Simulation summary

[DFT-r2SCAN] CoPt [R3m], (11-20) surface, 4.0 Å film: work function φ = 4.7 eV
[DFT-PBEsol] Al1 Ba1 In1 Pd2 [#129], (100) surface plane, 9.1 Å thick: surface energy γ = 0.9 J m⁻²
[DFT-r2SCAN] Re1 S4 Se4 W3 [#25], substitutional P impurity at the Se site (site 2 of 2), substituted fraction x = 1/8: N(E) within ~0.4 eV of E_F = 0.284 states/eV per atom, electron spin polarization in an energy window around E_F = 4.14 %, M_tot per cell = 0.549 Bohr magnetons, maximum site-projected spin moment = 0.276 Bohr magnetons
[DFT-PBEsol] Al5 Ga1 P6 [#115]: calculated widest band gap in the vicinity of the Fermi level = 1.438 eV, calculated occupied-unoccupied gap = 1.438 eV
[DFT-HSE06] B3 N2 P1 [#119], (100) surface plane, 5.5 Å thick: calculated energy band gap = 1.0 eV
[DFT-r2SCAN] Ba1 Ca1 Co1 Mn1 O5 [#139]: N(E) within ~0.4 eV of E_F = 0.289 states/eV per atom, electron spin polarization in an energy window around E_F = -75.13 %, maximum site-projected spin moment = 3.334 Bohr magnetons, alloy formation enthalpy from the P4/mmm parent compounds BaCaMn₂O₅ and BaCaCo₂O₅ = -17.34 meV/atom
[DFT-PBEsol] Ba4 I5 P1 [#12], (010) surface plane, 9.7 Å thick: E_vac − E_VBM = 3.9 eV
[PBEsol+DMFT] Ti3Au4Al [I4/mmm], (100) surface, 4.4 Å film: highest long-lived on-site d-electron moment in the paramagnetic (PM) phase = 0.937 Bohr magnetons, instantaneous d-shell moment (maximum over sites) = 1.839 Bohr magnetons, quasiparticle mass renormalisation = 1.895